gaseous SeCl(NEt2) (name: chloro(diethylamido)selenium) was studied in PBE0-D3(BJ)//ωB97X-D3(BJ) (remark: not checked against measurements), where its vertical ionization energy equals 8.41 eV and its adiabatic electron affinity (the anion is in loosely held pieces) equals 1.68 eV.
gaseous S(OH)(OtBu) (name: (tert-butoxo)(hydroxo)sulfur) was studied in B2GP-PLYP-D3(BJ)//ωB97X-D3(BJ) (remark: not checked against measurements), where its vertical ionization energy equals 8.52 eV, its adiabatic ionization energy equals 7.87 eV, its adiabatic electron affinity (the anion is rearranged) equals 1.32 eV and its anion vertical detachment energy (the anion is rearranged) equals 2.06 eV.
gaseous LaCl2(NHtBu) (name: (tert-butylamido)dichlorolanthanum) was studied in CCSD(T)//ωB97X-D3(BJ) (remark: not checked against measurements), where its vertical ionization energy equals 8.69 eV, its adiabatic ionization energy (the cation is rearranged) equals 7.89 eV, its vertical electron affinity equals 0.92 eV, its adiabatic electron affinity equals 1.04 eV and its anion vertical detachment energy equals 1.13 eV.
gaseous AsH(OiPr)2 (name: diisopropoxyarsine) was studied in CCSD(T)//ωB97X-D3(BJ) (remark: not checked against measurements), where its vertical ionization energy equals 9.59 eV, its adiabatic ionization energy equals 8.62 eV, its adiabatic electron affinity equals 0.04 eV and its anion vertical detachment energy equals 2.07 eV.
Within B2GP-PLYP-D3(BJ)//ωB97X-D3(BJ), gaseous ScCp2H (name: bis(cyclopentadienyl)hydridoscandium) (remark: not checked against measurements) is found to have a vertical ionization energy of 8.38 eV, an adiabatic ionization energy (the cation is rearranged) of 7.02 eV, an adiabatic electron affinity of 0.18 eV and an anion vertical detachment energy of 0.22 eV.
Within CCSD(T)//ωB97X-D3(BJ), gaseous OsO3F2 (name: difluorotrioxoosmium) (remark: not checked against measurements) is found to have a vertical ionization energy of 13.80 eV.
gaseous GaMe3(NCMe) (name: (acetonitrile)trimethylgallium) was studied in CCSD(T)//ωB97X-D3(BJ) (remark: not checked against measurements), where its vertical ionization energy equals 8.69 eV, its adiabatic ionization energy equals 7.63 eV, its adiabatic electron affinity equals 0.18 eV and its anion vertical detachment energy equals 1.55 eV.
gaseous Co(CO)2(NO)(PMe3) (name: dicarbonyl(nitrosyl)(trimethylphosphine)cobalt) was studied in r2SCAN-D4//ωB97X-D3(BJ) (remark: not checked against measurements), where its vertical ionization energy equals 7.52 eV, its adiabatic ionization energy equals 7.37 eV, its adiabatic electron affinity equals 0.60 eV and its anion vertical detachment energy equals 1.39 eV.
Within ωB97M-V//ωB97X-D3(BJ), gaseous WCl2Br3 (name: tribromodichlorotungsten) (remark: not checked against measurements; unsure, as CCSD(T) disagrees) is found to have a vertical ionization energy of 8.77 eV.
Within r2SCAN-D4//ωB97X-D3(BJ), gaseous RuH(hfac)(CO)2 (name: dicarbonyl(hexafluoroacetylacetonato)hydridoruthenium) (remark: not checked against measurements) is found to have a vertical ionization energy of 9.19 eV, an adiabatic ionization energy of 9.07 eV, a vertical electron affinity of 1.57 eV, an adiabatic electron affinity of 2.09 eV and an anion vertical detachment energy of 2.36 eV.
gaseous MnCp(CO)(PF3) (name: carbonyl(cyclopentadienyl)(trifluorophosphine)manganese) was studied in ωB97M-V//ωB97X-D3(BJ) (remark: not checked against measurements; a ground state's spin is unsure), where its vertical ionization energy equals 7.04 eV, its adiabatic ionization energy equals 6.60 eV, its vertical electron affinity equals 1.03 eV and its adiabatic electron affinity equals 1.47 eV.
gaseous TeCl(NiPr2) (name: chloro(diisopropylamido)tellurium) was studied in r2SCAN-D4//ωB97X-D3(BJ) (remark: not checked against measurements), where its vertical ionization energy equals 7.77 eV, its vertical electron affinity equals 0.25 eV, its adiabatic electron affinity equals 1.61 eV and its anion vertical detachment energy equals 2.77 eV.
gaseous BBr3(NHMe2) (name: tribromo(dimethylamine)boron) was studied in ωB97M-V//ωB97X-D3(BJ) (remark: not checked against measurements), where its vertical ionization energy equals 9.42 eV, its adiabatic ionization energy equals 8.94 eV, its adiabatic electron affinity (the anion is in loosely held pieces) equals 0.38 eV and its anion vertical detachment energy (the anion is in loosely held pieces) equals 2.97 eV.
gaseous PdCpH (name: (cyclopentadienyl)hydridopalladium) was studied in PBE0-D3(BJ)//ωB97X-D3(BJ) (remark: not checked against measurements), where its vertical ionization energy equals 7.51 eV, its adiabatic ionization energy (the cation is rearranged) equals 6.35 eV, its vertical electron affinity equals 1.01 eV and its adiabatic electron affinity equals 1.50 eV.
gaseous La(iPr-fmd)3 (name: tris(N,N'-diisopropylformamidinato)lanthanum) was studied in B2GP-PLYP-D3(BJ)//ωB97X-D3(BJ) (remark: not checked against measurements), where its vertical ionization energy equals 7.25 eV and its adiabatic ionization energy equals 6.84 eV.
Within ωB97M-V//ωB97X-D3(BJ), gaseous La(OEt)3 (name: triethoxolanthanum) (remark: not checked against measurements) is found to have a vertical ionization energy of 9.03 eV, an adiabatic ionization energy of 8.07 eV, a vertical electron affinity of 0.26 eV, an adiabatic electron affinity of 0.35 eV and an anion vertical detachment energy of 0.49 eV.
Within B2GP-PLYP-D3(BJ)//ωB97X-D3(BJ), gaseous W(PF3)4 (name: tetrakis(trifluorophosphine)tungsten) (remark: not checked against measurements) is found to have a vertical ionization energy of 9.00 eV, an adiabatic ionization energy of 8.40 eV, a vertical electron affinity of 2.29 eV, an adiabatic electron affinity of 2.62 eV and an anion vertical detachment energy of 2.97 eV.
Within CCSD(T)//ωB97X-D3(BJ), gaseous TaCl4(SMe) (name: tetrachloro(methanethiolato)tantalum) (remark: not checked against measurements) is found to have a vertical ionization energy of 9.84 eV, an adiabatic ionization energy of 8.86 eV, a vertical electron affinity of 2.16 eV, an adiabatic electron affinity of 2.48 eV and an anion vertical detachment energy of 2.68 eV.
gaseous NbF5(PMe3) (name: pentafluoro(trimethylphosphine)niobium) was studied in PBE0-D3(BJ)//ωB97X-D3(BJ) (remark: not checked against measurements), where its vertical ionization energy equals 9.92 eV, its adiabatic ionization energy (the cation is in loosely held pieces) equals 8.44 eV, its vertical electron affinity equals 0.58 eV, its adiabatic electron affinity equals 1.30 eV and its anion vertical detachment energy equals 1.95 eV.
gaseous Cr(C2H4)(CO)4 (name: tetracarbonyl(ethylene)chromium) was studied in ωB97M-V//ωB97X-D3(BJ) (remark: not checked against measurements), where its vertical ionization energy equals 7.61 eV, its vertical electron affinity equals 1.05 eV, its adiabatic electron affinity equals 1.40 eV and its anion vertical detachment energy equals 2.10 eV.
Within r2SCAN-D4//ωB97X-D3(BJ), gaseous PH2(NiPr2) (name: (diisopropylamino)phosphine) (remark: not checked against measurements) is found to have a vertical ionization energy of 7.85 eV.